According to r2SCAN on HSE06 geometries, a Mn dopant on a B site in c-boron nitride (charge 0, spin 2, about D2d symmetry, nucleus: B with 4 N at 1.50 to 1.58 Å, 2.63 Å from the atom with the most spin, mean of 4 alike) (remark: the ground state is unsure) has an e²qQ/h for ¹¹B of 0.33 MHz and a ∫(ρ↑ − ρ↓) dV over the atom's Voronoi cell of 0.016 electrons.